DFT results

compound; space group; system; theory; result
Ag2BiSbSe4(110) surface; Imma, #74; 11.4 Å thick; HSE12s; E_vac − E_CBM 3.7 eV
ilmenite-type zinc metagermanate; -; As incorporated on the Ge sublattice (As_Ge), 1 out of 8; r²SCAN; ΔE_sub 3.4 eV
GdCuCd(10-10) surface; P-62m, #189; 6.4 Å thick; HSE03; computed E_gap 0.0 eV
TiTaW; P3m1; (11-20) surface, 6.8 Å film; PBEsol; electronic density of states near the Fermi level (within about 0.2 eV) 1.251 states/eV per atom